We ran DFT (r2SCAN) on IrRhY2 (Fm-3m) and found that its reflectance (λ = 450 nm) is 32 %, its reflectance (λ = 550 nm) is 53 %, its reflectance (λ = 633 nm) is 64 % and its reflectance (λ = 650 nm) is 65 %.
When Zn7Au3Rh (Cmcm) is calculated with DFT (r2SCAN), the reflectance (λ = 450 nm) is 63 %, the reflectance (λ = 550 nm) is 66 %, the reflectance (λ = 633 nm) is 71 % and the reflectance (λ = 650 nm) is 72 %.
When Ni12GeB5 (Immm) is calculated with DFT (r2SCAN), the reflectance (λ = 450 nm) is 54 %, the reflectance (λ = 550 nm) is 59 %, the reflectance (λ = 633 nm) is 61 % and the reflectance (λ = 650 nm) is 61 %.
We ran DFT (r2SCAN) on SnMgLa (P63/mmc) and found that its reflectance (λ = 450 nm) is 50 %, its reflectance (λ = 550 nm) is 42 %, its reflectance (λ = 633 nm) is 46 % and its reflectance (λ = 650 nm) is 47 %.
We ran DFT (r2SCAN) on MgIr4Zn8 (I4/mmm) and found that its reflectance (λ = 450 nm) is 37 %, its reflectance (λ = 550 nm) is 44 %, its reflectance (λ = 633 nm) is 55 % and its reflectance (λ = 650 nm) is 57 %.
When CoScC2 (P4/nmm) is calculated with DFT (r2SCAN), the reflectance (λ = 450 nm) is 44 %, the reflectance (λ = 550 nm) is 48 %, the reflectance (λ = 633 nm) is 54 % and the reflectance (λ = 650 nm) is 55 %.
We ran DFT (r2SCAN) on IrBaB (Cmce) and found that its reflectance (λ = 450 nm) is 45 %, its reflectance (λ = 550 nm) is 45 %, its reflectance (λ = 633 nm) is 42 % and its reflectance (λ = 650 nm) is 42 %.
We ran DFT (r2SCAN) on AlAu4Y2Si3 (P-4m2) and found that its reflectance (λ = 450 nm) is 50 %, its reflectance (λ = 550 nm) is 49 %, its reflectance (λ = 633 nm) is 50 % and its reflectance (λ = 650 nm) is 49 %.
When BePt4Co (P4/mmm) is calculated with DFT (r2SCAN), the reflectance (λ = 450 nm) is 62 %, the reflectance (λ = 550 nm) is 66 %, the reflectance (λ = 633 nm) is 69 % and the reflectance (λ = 650 nm) is 69 %.
When Zn2RuHf3 (P4/mmm) is calculated with DFT (r2SCAN), the reflectance (λ = 450 nm) is 52 %, the reflectance (λ = 550 nm) is 58 %, the reflectance (λ = 633 nm) is 59 % and the reflectance (λ = 650 nm) is 59 %.
When Y8As3PTe4 (R-3m) is calculated with r2SCAN+rVV10, the reflectance (λ = 450 nm) is 30 %, the reflectance (λ = 550 nm) is 26 %, the reflectance (λ = 633 nm) is 23 % and the reflectance (λ = 650 nm) is 22 %.
We ran DFT (r2SCAN) on Cd4AuPdLi2 (P4/mmm) and found that its reflectance (λ = 450 nm) is 41 %, its reflectance (λ = 550 nm) is 75 %, its reflectance (λ = 633 nm) is 86 % and its reflectance (λ = 650 nm) is 87 %.
We ran DFT (r2SCAN) on Cu4NaAs2 (R-3m) and found that its reflectance (λ = 450 nm) is 42 %, its reflectance (λ = 550 nm) is 43 %, its reflectance (λ = 633 nm) is 37 % and its reflectance (λ = 650 nm) is 38 %.
We ran DFT (r2SCAN) on CoFeYB2 (I-4m2) and found that its reflectance (λ = 450 nm) is 31 %, its reflectance (λ = 550 nm) is 41 %, its reflectance (λ = 633 nm) is 46 % and its reflectance (λ = 650 nm) is 46 %.
When ZnEuGe (P63/mmc) is calculated with DFT (r2SCAN), the reflectance (λ = 450 nm) is 42 %, the reflectance (λ = 550 nm) is 47 %, the reflectance (λ = 633 nm) is 49 % and the reflectance (λ = 650 nm) is 50 %.
We ran DFT (r2SCAN) on PdNi2Mn (P4/mmm) and found that its reflectance (λ = 450 nm) is 59 %, its reflectance (λ = 550 nm) is 60 %, its reflectance (λ = 633 nm) is 55 % and its reflectance (λ = 650 nm) is 53 %.
When Pd6SrSiAs3 (P-6m2) is calculated with DFT (r2SCAN), the reflectance (λ = 450 nm) is 47 %, the reflectance (λ = 550 nm) is 53 %, the reflectance (λ = 633 nm) is 56 % and the reflectance (λ = 650 nm) is 57 %.
We ran DFT (r2SCAN) on Ir2Ca2Ge2B (C2/m) and found that its reflectance (λ = 450 nm) is 41 %, its reflectance (λ = 550 nm) is 40 %, its reflectance (λ = 633 nm) is 38 % and its reflectance (λ = 650 nm) is 38 %.
We ran DFT (r2SCAN) on Al4GaRu5 (P4/mmm) and found that its reflectance (λ = 450 nm) is 36 %, its reflectance (λ = 550 nm) is 22 %, its reflectance (λ = 633 nm) is 60 % and its reflectance (λ = 650 nm) is 69 %.
We ran DFT (r2SCAN) on Al2VNb (P4/mmm) and found that its reflectance (λ = 450 nm) is 50 %, its reflectance (λ = 550 nm) is 56 %, its reflectance (λ = 633 nm) is 60 % and its reflectance (λ = 650 nm) is 61 %.
When SrPdCu (Imma) is calculated with DFT (r2SCAN), the reflectance (λ = 450 nm) is 51 %, the reflectance (λ = 550 nm) is 55 %, the reflectance (λ = 633 nm) is 54 % and the reflectance (λ = 650 nm) is 53 %.
When Ag2F3 (R-3c) is calculated with DFT (r2SCAN), the reflectance (λ = 450 nm) is 3 %, the reflectance (λ = 550 nm) is 2 %, the reflectance (λ = 633 nm) is 11 % and the reflectance (λ = 650 nm) is 12 %.
When In2Zn2Au4Sc3 (P-3m1) is calculated with DFT (r2SCAN), the reflectance (λ = 450 nm) is 56 %, the reflectance (λ = 550 nm) is 52 %, the reflectance (λ = 633 nm) is 60 % and the reflectance (λ = 650 nm) is 61 %.
When CoFeP2 (Pmn21) is calculated with DFT (r2SCAN), the reflectance (λ = 450 nm) is 41 %, the reflectance (λ = 550 nm) is 50 %, the reflectance (λ = 633 nm) is 51 % and the reflectance (λ = 650 nm) is 51 %.
We ran DFT (r2SCAN) on Pd4Sr4Si (P42/n) and found that its reflectance (λ = 450 nm) is 44 %, its reflectance (λ = 550 nm) is 49 %, its reflectance (λ = 633 nm) is 56 % and its reflectance (λ = 650 nm) is 57 %.
We ran DFT (r2SCAN) on PtNb14Ta (Cmmm) and found that its reflectance (λ = 450 nm) is 55 %, its reflectance (λ = 550 nm) is 61 %, its reflectance (λ = 633 nm) is 65 % and its reflectance (λ = 650 nm) is 66 %.
We ran DFT (r2SCAN) on Ir3MnTi4 (I4/mmm) and found that its reflectance (λ = 450 nm) is 58 %, its reflectance (λ = 550 nm) is 60 %, its reflectance (λ = 633 nm) is 56 % and its reflectance (λ = 650 nm) is 55 %.
We ran DFT (r2SCAN) on SnMgCa2 (P4/mmm) and found that its reflectance (λ = 450 nm) is 53 %, its reflectance (λ = 550 nm) is 54 %, its reflectance (λ = 633 nm) is 53 % and its reflectance (λ = 650 nm) is 52 %.
When La2Mg3Ni2Ga (Cm) is calculated with DFT (r2SCAN), the reflectance (λ = 450 nm) is 59 %, the reflectance (λ = 550 nm) is 59 %, the reflectance (λ = 633 nm) is 59 % and the reflectance (λ = 650 nm) is 58 %.
We ran DFT (r2SCAN) on Tm5Si2Sb2 (Cmce) and found that its reflectance (λ = 450 nm) is 39 %, its reflectance (λ = 550 nm) is 46 %, its reflectance (λ = 633 nm) is 46 % and its reflectance (λ = 650 nm) is 46 %.
We ran DFT (r2SCAN) on Sn3Nb2Zr3 (P63/mcm) and found that its reflectance (λ = 450 nm) is 44 %, its reflectance (λ = 550 nm) is 50 %, its reflectance (λ = 633 nm) is 56 % and its reflectance (λ = 650 nm) is 56 %.
We ran DFT (r2SCAN) on Au8Ag4Si (Pmm2) and found that its reflectance (λ = 450 nm) is 53 %, its reflectance (λ = 550 nm) is 81 %, its reflectance (λ = 633 nm) is 84 % and its reflectance (λ = 650 nm) is 84 %.